Calculated properties

Q: What does r2SCAN+rVV10//rev-vdW-DF2 give for the reaction WOCl4* → WOCl3* + Cl* on Si-terminated tetragonal WSi2(112) precovered with 4.8 CH3 per nm² (1.24 nm² cell) (remark: the same calculation in rev-vdW-DF2 missed its lab check on clean surfaces' barriers; the surface itself rearranges; the layer rearranges into a higher form than its reference, and a lower one may exist; DFT didn't follow the whole path)?
A: The E_TS relative to the gas-phase reactant is 0.41 eV.

Q: What does rev-vdW-DF2 give for SiCl4 on Si-terminated NiSi2(111) with 8.7 Cl atoms per nm² preadsorbed (supercell area of 1.15 nm²) (remark: the surface itself rearranges)?
A: The net adsorbate charge (Bader partitioning of the electron density) is 0.01 e, the adsorbate-induced work function change is -0.01 eV and the largest harmonic frequency of the adsorbed species is 595 1/cm.

Task: estimate the rev-vdW-DF2 result for the band of the rock of CH3 bonded to Si (the highest in wavenumber of 3 such; one mode per cell) at the reacting site after the step SiMe3(NMe2) → SiMe3* + NMe2* on clean β-Si3N4(0001) surface (1.5 nm² surface cell) (remark: not checked against measurements; the product may have lower forms).
Answer: IR intensity per cell with the field normal to the surface 18 km/mol

Q: What does HSE06 on r2SCAN+rVV10 geometries give for lanthanum and phosphorus co-doped o-HfO2 (Pbcn), dopant contents 3.12% La and 3.12% P of cation sites (fully relaxed, single Hf30LaPO64 SQS) (remark: not checked against measurements)?
A: The calculated band gap (counting any defect levels) is 6.14 eV.